When GaN covered by a-La0.7Ti0.3O1.41N0.16 is calculated with r2SCAN with hybrid band edges (remark: a learned potential made the glass), the valence-band offset ΔE_v (barrier for holes from GaN into La0.7Ti0.3O1.41N0.16) is 0.154 eV.
When Ni3Al on amorphous HfO2 is calculated with r2SCAN with HSE06 band edges (remark: a learned potential made the glass; doubtful), the Schottky barrier to the valence band is 3.849 eV.
We ran r2SCAN with HSE06 band edges on a crystalline Be3Ni gate on a-HfSiO4, interfacial oxygen 4.5 nm⁻² (remark: a learned potential made the glass; doubtful) and found that its Schottky barrier to the valence band is 4.948 eV.
We ran r2SCAN with HSE06 band edges on largely disordered CdPt on amorphous Al2O3 with 7 O/nm² between them (remark: a learned potential made the glass; doubtful) and found that its Schottky barrier to the valence band is 2.578 eV.